Computed values

SrTe2 (Pa-3), (001) face, slab thickness = 11.9 Å
functional: PET-MAD-S 1.6 (machine-learned potential)
surface energy γ: 0.28 J/m²

ordered Ge0.5Si2.5N4 (I-4), O_N defect (next to 1 Ge and 2 Si), 1 out of 16
functional: r2SCAN
remark: doubtful: it includes the strain energy of another functional's geometry
energy of substitution: -0.25 eV